formula	space group	method	result
NaPuMoO8Se	#82	r²SCAN+U	size of the spin moment per plutonium atom with spin-orbit interaction included 4.28 μB; total spin moment (SOC included) 4.84 μB per formula unit
NpKCs2O4	#10	r2SCAN	size of the spin moment per neptunium atom with spin-orbit interaction included 1.61 μB; total spin moment (SOC included) 1.90 μB per formula unit
Y2FePtC	P4/mmm	r2SCAN	size of the spin moment per iron atom with spin-orbit interaction included 1.99 μB
cobalt(II) antimonate	#150	r²SCAN+U	size of the spin moment per cobalt atom with spin-orbit interaction included 2.59 μB; total spin moment (SOC included) 1.00 μB per formula unit
CrHfSi	#189	r2SCAN	size of the spin moment per hafnium atom with spin-orbit interaction included 0.23 μB; size of the spin moment per chromium atom with spin-orbit interaction included 2.08 μB; total spin moment (SOC included) 1.75 μB per formula unit
L12 Pt3Pd	-	r2SCAN	size of the spin moment per palladium atom with spin-orbit interaction included 0.00 μB; size of the spin moment per platinum atom with spin-orbit interaction included 0.00 μB; total spin moment (SOC included) 0.00 μB per formula unit
IrTiBaO6	#149	r2SCAN	size of the spin moment per iridium atom with spin-orbit interaction included 1.07 μB; size of the spin moment per oxygen atom with spin-orbit interaction included 0.16 μB
PtCo2Zr2	#127	r2SCAN	size of the spin moment per zirconium atom with spin-orbit interaction included 0.15 μB; size of the spin moment per cobalt atom with spin-orbit interaction included 1.11 μB; total spin moment (SOC included) 1.51 μB per formula unit
CaPu2F11	Ibam	r²SCAN+U	size of the spin moment per plutonium atom with spin-orbit interaction included 2.96 μB; total spin moment (SOC included) 6.68 μB per formula unit
Pt6Rh5Mn	#71	r2SCAN	size of the spin moment per manganese atom with spin-orbit interaction included 3.93 μB
PaFePb2O8	#65	r2SCAN	size of the spin moment per iron atom with spin-orbit interaction included 3.91 μB
NpBaLiTe3	#63	r²SCAN+rVV10	size of the spin moment per neptunium atom with spin-orbit interaction included 3.70 μB